{"compound": "strontium nickel silicide (SrNi2Si)", "space_group": "Pmmn", "method": "DFT (r2SCAN)", "shear modulus [GPa]": 32.1, "Young's modulus [GPa]": 84.8, "Poisson ratio": 0.32, "density [g/cm³]": 5.27, "hydrostatic bulk modulus [GPa]": 76.4, "universal anisotropy index": 2.5}